Computed values

compound	space group	case	theory	result
Ta₂AlCo₅	C222	+2.4% [100] uniaxial strain	DFT-PBEsol	near-Fermi-level density of states (DOS, window half-width ≈ 0.2 eV) 0.929 states/eV per atom; spin polarization near the Fermi level -27.65 %; largest local magnetic moment (spin contribution) 0.828 Bohr magnetons; strain energy 5.962 meV atom⁻¹; uniaxial normal stress (compression negative) 6.296 GPa
ScZrIr₂	Fm3̄m	-	AM05	volume 17 Å³ per atom
IrRu₃	P6₃/mmc	-	MS0	near-Fermi-level density of states (DOS, window half-width ≈ 0.2 eV) 0.811 states/eV per atom
K₂SnCl₂I₄	C2/m	-	DFT-PBEsol	volume 36 Å³ per atom